First-principles data

[r2SCAN meta-GGA] monoclinic B4Be2Zr3 (C2/m): cell volume per atom = 11.2 Å3/atom
[r2SCAN meta-GGA] tetragonal Cu2InLa2Pd5 (P4/mbm): mean Bader effective charge Q_B of La = 1.54 e, mean Bader effective charge Q_B of Pd = -0.64 e, mean Bader effective charge Q_B of Cu = -0.10 e, mean Bader effective charge Q_B of In = 0.31 e